ωB97M-V/SMD//B3LYP-D4 gives the second transition state in the aqueous cleavage of the Si-Si bond of Si(GeH3)(SiH3)(OH)-SiH3 (a cluster model of SiGe) by OH⁻ (3 further explicit waters, etchant at 1 mol/L, associative path; at this point: Si-Si breaks) a Si-Si Wiberg bond order (bond to the leaving group) of 0.33, a charge of the central Si in Knizia's intrinsic atomic orbital scheme of 1.03 e and a leaving Si atom charge (IAO) of -0.14 e.
ωB97M-V/SMD//B3LYP-D4 predicts that the second transition state in the aqueous cleavage of the Si-Si bond of Si(SiH3)(CH3)(OH)-SiH3 (a cluster model of silicon with carbon) by OH⁻ (3 further explicit waters, etchant at 1 mol/L, associative path; at this point: Si-Si breaks) has a Si-Si Wiberg bond order (bond to the leaving group) of 0.53, a charge of the central Si in Knizia's intrinsic atomic orbital scheme of 1.23 e and a leaving Si atom charge (IAO) of 0.02 e.
ωB97M-V/SMD//B3LYP-D4 gives the second transition state in the aqueous oxidation of the Si-Si bond of Si(SiH3)2(OH)-SiH3 (a cluster model of silicon) by H2O2 (3 further explicit waters, etchant at 1 mol/L, multistep oxidation; at this point: Si-O forms, Si-Si breaks, O-O breaks and 3 H transfers) a Si-Si Wiberg bond order (bond to the leaving group) of 0.69, a charge of the central Si in Knizia's intrinsic atomic orbital scheme of 0.75 e and a leaving Si atom charge (IAO) of 0.25 e.
ωB97M-V/SMD//B3LYP-D4 predicts that the first transition state in the aqueous oxidation of the Si-Si bond of SiH2(OH)-Si(SiH3)3 (a cluster model of silicon) by H2O2 (3 further explicit waters, etchant at 1 mol/L, multistep oxidation; at this point: Si-O forms and H transfer) has a Si-Si Wiberg bond order (bond to the leaving group) of 0.89, a charge of the central Si in Knizia's intrinsic atomic orbital scheme of 0.92 e, a leaving Si atom charge (IAO) of -0.24 e and a WBI of the forming Si–O bond of 0.32.
ωB97M-V/SMD//B3LYP-D4 predicts that the first transition state in the aqueous cleavage of the Si-Si bond of SiH2(OH)-Si(SiH3)2GeH3 (a cluster model of SiGe) by F⁻ (3 further explicit waters, etchant at 1 mol/L, associative path; at this point: Si-F forms) has a Si-Si Wiberg bond order (bond to the leaving group) of 0.91, a charge of the central Si in Knizia's intrinsic atomic orbital scheme of 0.95 e, a leaving Si atom charge (IAO) of -0.18 e and a WBI of the forming Si–F bond of 0.20.
ωB97M-V/SMD//B3LYP-D4 predicts that the first transition state in the aqueous cleavage of the Si-Si bond of Si(SiH3)(OH)2-SiH3 (a cluster model of silicon) by H2F3⁻ (3 further explicit waters, etchant at 1 mol/L, associative path; at this point: Si-F forms and 3 H transfers) has a Si-Si Wiberg bond order (bond to the leaving group) of 0.92, a charge of the central Si in Knizia's intrinsic atomic orbital scheme of 1.10 e, a leaving Si atom charge (IAO) of 0.33 e and a WBI of the forming Si–F bond of 0.23.
ωB97M-V/SMD//B3LYP-D4 predicts that the first transition state in the aqueous oxidation of the Si-Si bond of SiH-Si under the dimer of a nine-atom cage cut from Si(100) and capped with H (a cluster model of silicon) by HO2⁻ (3 further explicit waters, etchant at 1 mol/L, multistep oxidation; at this point: Si-O forms) (remark: the vibrations don't confirm a saddle) has a Si-Si Wiberg bond order (bond to the leaving group) of 0.98, a charge of the central Si in Knizia's intrinsic atomic orbital scheme of 0.05 e and a leaving Si atom charge (IAO) of 0.32 e.
ωB97M-V/SMD//B3LYP-D4 gives the first transition state in the aqueous cleavage of the Si-Si bond of SiH(SiH3)2-SiH3 (a cluster model of silicon) by H2F3⁻ (3 further explicit waters, etchant at 1 mol/L, associative path; at this point: Si-F forms and 3 H transfers) a Si-Si Wiberg bond order (bond to the leaving group) of 0.97, a charge of the central Si in Knizia's intrinsic atomic orbital scheme of 0.31 e, a leaving Si atom charge (IAO) of 0.38 e and a WBI of the forming Si–F bond of 0.24.
ωB97M-V/SMD//B3LYP-D4 predicts that the first intermediate in the aqueous oxidation of the Si-Si bond of SiH2(OH)-SiH2OH (a cluster model of silicon) by H2O2 (3 further explicit waters, etchant at 1 mol/L, multistep oxidation; at this point: adduct) has a Si-Si Wiberg bond order (bond to the leaving group) of 0.90, a charge of the central Si in Knizia's intrinsic atomic orbital scheme of 0.88 e and a leaving Si atom charge (IAO) of 0.70 e.
ωB97M-V/SMD//B3LYP-D4 predicts that the intermediate in the aqueous cleavage of the Si-Si bond of SiH3-SiH3 (a cluster model of silicon) by HF (3 further explicit waters, etchant at 1 mol/L, associative path; at this point: adduct) has a Si-Si Wiberg bond order (bond to the leaving group) of 0.98, a charge of the central Si in Knizia's intrinsic atomic orbital scheme of 0.53 e, a leaving Si atom charge (IAO) of 0.36 e and a Si-F WBO (newly formed bond) of 0.27.
ωB97M-V/SMD//B3LYP-D4 predicts that the intermediate in the aqueous oxidation of the Si-Si bond of Si(OH)2-Si on an edge of a ten-atom cage cut from silicon and capped with H, as on a (100) face (a cluster model of silicon) by HO2⁻ (3 further explicit waters, etchant at 1 mol/L, multistep oxidation; at this point: adduct) has a Si-Si Wiberg bond order (bond to the leaving group) of 0.82, a charge of the central Si in Knizia's intrinsic atomic orbital scheme of 1.16 e and a leaving Si atom charge (IAO) of -0.04 e.
ωB97M-V/SMD//B3LYP-D4 predicts that the first transition state in the aqueous cleavage of the Si-Si bond of Si(AsH2)(SiH3)(OH)-SiH3 (a cluster model of silicon with arsenic) by HF (3 further explicit waters, etchant at 1 mol/L, associative path; at this point: Si-F forms and 2 H transfers) has a Si-Si Wiberg bond order (bond to the leaving group) of 0.93, a charge of the central Si in Knizia's intrinsic atomic orbital scheme of 0.79 e, a leaving Si atom charge (IAO) of 0.32 e and a WBI of the forming Si–F bond of 0.29.
ωB97M-V/SMD//B3LYP-D4 predicts that the first transition state in the aqueous cleavage of the Si-Si bond of Si(OH)3-SiH3 (a cluster model of silicon) by HF (3 further explicit waters, etchant at 1 mol/L, associative path; at this point: Si-F forms and 2 H transfers) has a Si-Si Wiberg bond order (bond to the leaving group) of 0.88, a charge of the central Si in Knizia's intrinsic atomic orbital scheme of 1.55 e, a leaving Si atom charge (IAO) of 0.28 e and a WBI of the forming Si–F bond of 0.30.
ωB97M-V/SMD//B3LYP-D4 gives the second transition state in the aqueous cleavage of the Si-Si bond of SiH2(OH)-Si(SiH3)2GeH3 (a cluster model of SiGe) by HF2⁻ (3 further explicit waters, etchant at 1 mol/L, associative path; at this point: Si-F forms, Si-O breaks and H transfer) a Si-Si Wiberg bond order (bond to the leaving group) of 0.95, a charge of the central Si in Knizia's intrinsic atomic orbital scheme of 0.88 e and a leaving Si atom charge (IAO) of -0.20 e.
ωB97M-V/SMD//B3LYP-D4 gives the second transition state in the aqueous oxidation of the Si-Si bond of Si(OSiH3)2(SiH3)-SiH3 (a cluster model of silicon under its native oxide) by HO2⁻ (3 further explicit waters, etchant at 1 mol/L, multistep oxidation; at this point: Si-O forms, Si-Si breaks and O-O breaks) a Si-Si Wiberg bond order (bond to the leaving group) of 0.64, a charge of the central Si in Knizia's intrinsic atomic orbital scheme of 1.23 e and a leaving Si atom charge (IAO) of 0.22 e.
ωB97M-V/SMD//B3LYP-D4 gives the second transition state in the aqueous cleavage of the Si-Si bond of SiF3-SiH3 (a cluster model of silicon) by HF2⁻ (3 further explicit waters, etchant at 1 mol/L, associative path; at this point: Si-F forms and H transfer) a Si-Si Wiberg bond order (bond to the leaving group) of 0.87, a charge of the central Si in Knizia's intrinsic atomic orbital scheme of 1.68 e, a leaving Si atom charge (IAO) of 0.26 e and a WBI of the forming Si–F bond of 0.15.
ωB97M-V/SMD//B3LYP-D4 gives the first transition state in the aqueous oxidation of the Si-Si bond of Si(SiH3)2(OH)-SiH3 (a cluster model of silicon) by HO2⁻ (3 further explicit waters, etchant at 1 mol/L, multistep oxidation; at this point: Si-O forms) a Si-Si Wiberg bond order (bond to the leaving group) of 0.89, a charge of the central Si in Knizia's intrinsic atomic orbital scheme of 0.60 e, a leaving Si atom charge (IAO) of 0.28 e and a WBI of the forming Si–O bond of 0.19.
ωB97M-V/SMD//B3LYP-D4 gives the third transition state in the aqueous cleavage of the Si-Si bond of SiH2(OH)-Si(OH)3 (a cluster model of silicon) by HF2⁻ (3 further explicit waters, etchant at 1 mol/L, associative path; at this point: Si-Si breaks) a Si-Si Wiberg bond order (bond to the leaving group) of 0.21, a charge of the central Si in Knizia's intrinsic atomic orbital scheme of 1.38 e and a leaving Si atom charge (IAO) of 0.92 e.
ωB97M-V/SMD//B3LYP-D4 gives the first intermediate in the aqueous cleavage of the Si-Si bond of Si(OH)-Si under the dimer of a nine-atom cage cut from Si(100) and capped with H (a cluster model of silicon) by F⁻ (3 further explicit waters, etchant at 1 mol/L, associative path; at this point: adduct) a Si-Si Wiberg bond order (bond to the leaving group) of 0.78, a charge of the central Si in Knizia's intrinsic atomic orbital scheme of 0.81 e, a leaving Si atom charge (IAO) of 0.05 e and a Si-F WBO (newly formed bond) of 0.34.
ωB97M-V/SMD//B3LYP-D4 gives SiH(SiH3)(OH)-SiH3 in water (before reaction begins at the bond denoted by the dash) a Si-Si Wiberg bond order (bond to the leaving group) of 0.96, a charge of the central Si in Knizia's intrinsic atomic orbital scheme of 0.70 e, a leaving Si atom charge (IAO) of 0.35 e, a HOMO energy of -9.280 eV and a lowest unoccupied molecular orbital (LUMO) energy (state may be diffuse) of 0.769 eV.
ωB97M-V/SMD//B3LYP-D4 predicts that the first transition state in the aqueous cleavage of the Si-Si bond of SiH2(OH)-SiH2OH (a cluster model of silicon) by HF (3 further explicit waters, etchant at 1 mol/L, associative path; at this point: Si-F forms) has a Si-Si Wiberg bond order (bond to the leaving group) of 0.94, a charge of the central Si in Knizia's intrinsic atomic orbital scheme of 0.88 e, a leaving Si atom charge (IAO) of 0.79 e and a WBI of the forming Si–F bond of 0.21.
ωB97M-V/SMD//B3LYP-D4 predicts that the first transition state in the aqueous cleavage of the Si-Si bond of Si(OH)F2-SiH3 (a cluster model of silicon) by water (3 further explicit waters, in pure water, associative path; at this point: Si-O forms and 2 H transfers) has a Si-Si Wiberg bond order (bond to the leaving group) of 0.87, a charge of the central Si in Knizia's intrinsic atomic orbital scheme of 1.61 e, a leaving Si atom charge (IAO) of 0.25 e and a WBI of the forming Si–O bond of 0.51.
ωB97M-V/SMD//B3LYP-D4 gives Si(SiH3)3-SiH3 in water (before reaction begins at the bond denoted by the dash) a Si-Si Wiberg bond order (bond to the leaving group) of 0.99, a charge of the central Si in Knizia's intrinsic atomic orbital scheme of -0.20 e, a leaving Si atom charge (IAO) of 0.43 e, a HOMO energy of -9.749 eV and a lowest unoccupied molecular orbital (LUMO) energy (state may be diffuse) of 0.969 eV.
ωB97M-V/SMD//B3LYP-D4 predicts that the first transition state in the aqueous oxidation of the Si-Si bond of Si(SiH3)F2-SiH3 (a cluster model of silicon) by H2O2 (3 further explicit waters, etchant at 1 mol/L, multistep oxidation; at this point: Si-O forms and H transfer) has a Si-Si Wiberg bond order (bond to the leaving group) of 0.91, a charge of the central Si in Knizia's intrinsic atomic orbital scheme of 1.15 e, a leaving Si atom charge (IAO) of 0.32 e and a WBI of the forming Si–O bond of 0.42.
ωB97M-V/SMD//B3LYP-D4 predicts that the second transition state in the aqueous oxidation of the Si-Si bond of Si(SiH3)2(OH)-SiH3 (a cluster model of silicon) by HO2⁻ (no further explicit waters, etchant at 1 mol/L, multistep oxidation; at this point: Si-O forms, Si-Si breaks, O-O breaks and H transfer) has a Si-Si Wiberg bond order (bond to the leaving group) of 0.72, a charge of the central Si in Knizia's intrinsic atomic orbital scheme of 0.80 e and a leaving Si atom charge (IAO) of 0.24 e.
ωB97M-V/SMD//B3LYP-D4 gives the second transition state in the aqueous cleavage of the Si-Si bond of Si(OH)3-SiH3 (a cluster model of silicon) by OH⁻ (1 further explicit water, etchant at 1 mol/L, associative path; at this point: Si-Si breaks) a Si-Si Wiberg bond order (bond to the leaving group) of 0.41, a charge of the central Si in Knizia's intrinsic atomic orbital scheme of 1.77 e and a leaving Si atom charge (IAO) of -0.16 e.
ωB97M-V/SMD//B3LYP-D4 predicts that the second transition state in the aqueous cleavage of the Si-Si bond of SiH2(OH)-SiH2CH3 (a cluster model of carbon-doped silicon) by F⁻ (3 further explicit waters, etchant at 1 mol/L, associative path; at this point: Si-Si breaks) has a Si-Si Wiberg bond order (bond to the leaving group) of 0.22, a charge of the central Si in Knizia's intrinsic atomic orbital scheme of 1.37 e and a leaving Si atom charge (IAO) of 0.03 e.
ωB97M-V/SMD//B3LYP-D4 gives the transition state in the aqueous oxidation of the Si-Si bond of SiH3-SiH3 (a cluster model of silicon) by peracetic acid with HF (3 further explicit waters, etchant at 1 mol/L, its parts already together, one-step oxidation; at this point: 2 Si-O bonds form, Si-Si breaks, O-O breaks and 4 H transfers) a Si-Si Wiberg bond order (bond to the leaving group) of 0.78, a charge of the central Si in Knizia's intrinsic atomic orbital scheme of 0.60 e, a leaving Si atom charge (IAO) of 0.34 e and a WBI of the forming Si–O bond of 0.40.
ωB97M-V/SMD//B3LYP-D4 predicts that the second transition state in the aqueous cleavage of the Si-Si bond of Si(SiH3)(OH)F-SiH3 (a cluster model of silicon) by HF2⁻ (3 further explicit waters, etchant at 1 mol/L, associative path; at this point: Si-Si breaks) has a Si-Si Wiberg bond order (bond to the leaving group) of 0.20, a charge of the central Si in Knizia's intrinsic atomic orbital scheme of 1.54 e and a leaving Si atom charge (IAO) of -0.23 e.
ωB97M-V/SMD//B3LYP-D4 gives the first transition state in the aqueous cleavage of the Si-Si bond of Si(SiH3)(OH)2-SiH3 (a cluster model of silicon) by F⁻ (3 further explicit waters, etchant at 1 mol/L, associative path; at this point: Si-F forms) a Si-Si Wiberg bond order (bond to the leaving group) of 0.94, a charge of the central Si in Knizia's intrinsic atomic orbital scheme of 1.09 e, a leaving Si atom charge (IAO) of 0.35 e and a WBI of the forming Si–F bond of 0.15.
ωB97M-V/SMD//B3LYP-D4 predicts that the third transition state in the aqueous oxidation of the Si-Si bond of Si(SiH3)2F-SiH3 (a cluster model of silicon) by HO2⁻ (3 further explicit waters, etchant at 1 mol/L, multistep oxidation; at this point: Si-O forms and Si-O breaks) has a Si-Si Wiberg bond order (bond to the leaving group) of 0.93, a charge of the central Si in Knizia's intrinsic atomic orbital scheme of 0.52 e, a leaving Si atom charge (IAO) of 0.50 e and a WBI of the forming Si–O bond of 0.08.
ωB97M-V/SMD//B3LYP-D4 predicts that the first intermediate in the aqueous cleavage of the Si-Si bond of SiH(GeH3)2-SiH3 (a cluster model of SiGe) by F⁻ (3 further explicit waters, etchant at 1 mol/L, associative path; at this point: adduct) has a Si-Si Wiberg bond order (bond to the leaving group) of 0.98, a charge of the central Si in Knizia's intrinsic atomic orbital scheme of 0.41 e, a leaving Si atom charge (IAO) of 0.35 e and a Si-F WBO (newly formed bond) of 0.26.